## amorphous InGaZnO4 of low density (5.24 g/cm³), O atom (bonded to 2 In, 1 Ga and 1 Zn; 3.17 Å from the defect) (the higher in shift of 2 such) at an O vacancy (charge +2; the missing O was bonded to 2 Ga and 1 Zn; nearest metals Zn at 2.3 Å, Ga at 2.5 Å, Ga at 2.7 Å, In at 3.3 Å and Ga at 3.8 Å)
r2SCAN meta-GGA results
remark: not checked against measurements; a learned potential made the glass; includes a lasting rearrangement of the glass; without the cell's charged background, about 0.2 eV higher per unit of positive charge; with the core hole its sign may differ
initial-state ΔBE(O 1s) vs. the O mean in the defect-free film: 0.51 eV
initial-state O 1s core-level shift (CLS) from the same atom's binding energy in the pristine structure: -0.08 eV

## amorphous In-Ga oxide (In:Ga = 3:1), O atom (bonded to 3 In and 1 Ga; 3.23 Å from the defect) at interstitial H (charge -1; as a hydroxyl; nearest metals In at 2.6 Å, In at 2.6 Å, In at 2.7 Å, Ga at 2.8 Å and Ga at 2.9 Å)
r2SCAN meta-GGA results
remark: not checked against measurements; a learned potential made the glass; it may ionize in a larger cell; metals trap two of the electrons, and in HSE06 such forms are almost never as stable as charge +1; without the cell's charged background, about 0.2 eV higher per unit of positive charge; with the core hole its sign may differ
initial-state ΔBE(O 1s) vs. the O mean in the defect-free film: 0.18 eV
initial-state O 1s core-level shift (CLS) from the same atom's binding energy in the pristine structure: -0.03 eV